{"formula": "AuO", "sg": "P2_1/c, No. 14", "case": "spin-restricted", "xc": "r2SCAN+rVV10", "density [g/cm³]": 12.30, "cohesive energy [eV/atom]": 3.45}
{"formula": "NO2", "sg": "Pnma, No. 62", "xc": "rev-vdW-DF2", "density [g/cm³]": 2.04, "energy above competing phases [meV/atom]": 93, "experiment": "NO2 (solid, Im-3): density 1.979 g/cm³ (78 K)"}
{"formula": "Sc2W2C3", "sg": "C2/m, No. 12", "case": "spin-restricted", "xc": "DFT-r2SCAN", "density [g/cm³]": 9.05, "cohesive energy [eV/atom]": 7.20, "states at Fermi level [per eV per atom]": 0.277}
{"formula": "Al4GeC2", "sg": "P2_1, No. 4", "xc": "DFT-r2SCAN", "density [g/cm³]": 2.96, "energy above competing phases [meV/atom]": 247, "cohesive energy [eV/atom]": 4.68}